Computed values

[DFT-HSE06] VMoP2 [P-6m2] (remark: doubtful: it includes the strain energy of another functional's geometry): energy relative to the P63/mmc order = 38.90 meV/atom
[SCAN+rVV10] ZnMoN2 [P3m1] (remark: doubtful: it includes the strain energy of another functional's geometry): energy relative to the P63/mmc order = 466.4 meV/atom
[SOGGA] Y2AsSb [P-3m1] (remark: doubtful: it includes the strain energy of another functional's geometry): energy relative to the P63/mmc order = 36.84 meV/atom
[SCAN+rVV10] YTaN2 [P3m1], P3m1 site ordering, fraction of unlike pairs = 25% (remark: doubtful: it includes the strain energy of another functional's geometry): energy relative to the P63/mmc order = 209.0 meV/atom
[HSE03] FeWP2 [P-6m2] (remark: doubtful: it includes the strain energy of another functional's geometry): energy relative to the P63/mmc order = 94.75 meV/atom
[HISS+SOC] Lu2AsTe [P-6m2] (remark: doubtful: it includes the strain energy of another functional's geometry): energy relative to the P63/mmc order = 119.3 meV/atom
[TPSS] NaLuTe2 [P-6m2] (remark: doubtful: it includes the strain energy of another functional's geometry): energy relative to the P63/mmc order = 254.7 meV/atom